{"formula": "Mg₄Ag₃PtSb₄", "sg": "P4̄3m, #215", "xc": "LAK", "remark": "doubtful", "ΔE_mix vs. F4̄3m MgPtSb and F4̄3m MgAgSb [meV atom⁻¹]": -2.376}